DFT results

With r2SCAN linear response, we obtain for perovskite KCoF3 (Pm-3m) a mean-field Néel temperature T_N from linear-response theory of 293 K.